| crystal | symmetry | system | theory | remark | result |
|---|---|---|---|---|---|
| monoclinic gallium telluride (Ga2Te3) | #12 | - | DFT-HSE06 | - | computed band gap of the monolayer 0.77 eV |
| tetragonal lanthanum bismuth oxide (La2BiO2) | #139 | dilute Si impurity | DFT-r2SCAN | it replaces Bi | solution energy E_sol at solute saturation 0.81 eV; ΔV -1.9 Å³ per solute atom |
| orthorhombic MgSiAsP | #24 | point defect Tm_Mg, in the growth that favours it most | r2SCAN with HSE06 band edges | - | formation energy (charge +1, Fermi level at VBM) 0.65 eV; formation energy (charge 0, Fermi level at VBM) 2.50 eV; formation energy (charge -1, Fermi level at VBM) 4.75 eV |
| monoclinic yttrium iron silicide (YFeSi2) | #11 | (10-1) facet, terminated by Si over Si and Fe | DFT-r2SCAN | - | local magnetic moment of the topmost Fe atoms 0.83 μB |
| monoclinic Pu2NBr3 | #12 | - | r2SCAN+rVV10 | - | V/N 26 Å³ per atom |
| Zr2Pt2GaBi | I-42d | N on Bi's site | r2SCAN with HSE06 band edges | - | charge-state transition level (3-/4-) referenced to the VBM 1.19 eV; charge-state transition level (3-/4-) under the CBM 0.06 eV |
| (101) α-BaAl2Ge2 surface | - | terminated by Ge over Al (out of BaAl) and BaAl | DFT-r2SCAN | - | work function 4.4 eV |
| rhombohedral YOF | - | Pd_i diffusion, charge state 0 | DFT-r2SCAN | - | (0 0 1) in-plane migration barrier 1.52 eV; 3D migration energy E_m (upper bound) 1.94 eV |
| Ga5As3Se3 | Pmm2 | F on Se's site, site 1b at 0 0.5 0.76, in the growth that favours it most | r2SCAN+rVV10 with HSE06 band edges | - | formation energy (charge +1, Fermi level at VBM) 0.18 eV; formation energy (charge -1, Fermi level at VBM) 2.39 eV; formation energy (charge -2, Fermi level at VBM) 4.53 eV; formation energy (charge -3, Fermi level at VBM) 6.17 eV |
| (01-18) rhombohedral CdInPSe surface | #160 | terminated by CdInPSe over CdInPSe, from the bulk band edges | r2SCAN+rVV10 | - | ionisation energy 5.6 eV |
| Bi4O7 | P-1 | N on O's site, site 2i at 0.11 0.91 0.77, in equilibrium with the phases into which the crystal would decompose | r2SCAN with HSE06 band edges | - | formation energy (charge +3, Fermi level at VBM) 1.77 eV; formation energy (charge +2, Fermi level at VBM) 2.33 eV; formation energy (charge -1, Fermi level at VBM) 5.79 eV |
| NbP | I41md | dilute N solute on P's site | DFT-r2SCAN | with a chemical potential of -1.6 eV for the replaced atom | solution enthalpy referenced to the pure solute element -0.22 eV |
| zincblende SiGe | - | (Sn_Ge + Ga_Si) complex, an ordered alloy | DFT-HSE06 | shallow levels aren't counted | only stable charge state -1 e |
| (001) tetragonal intermetallic LaIr2Ga2 surface | #139 | terminated by a half-occupied layer of La over Ga | DFT-r2SCAN | - | work function 2.5 eV |
| columbite-type MgV2O6 | - | point defect Ni_Mg | r2SCAN with HSE06 band edges | further charges may be stable | unpaired electron count at charge +2 0.00; unpaired electron count at charge +1 1; unpaired electron count at charge 0 2; unpaired electron count at charge -1 1 |
| (110) cubic Zn4B6O12Se surface | #217 | terminated by a half-occupied layer of B over 2 O, from the bulk band edges | DFT-r2SCAN | - | EA 2.7 eV |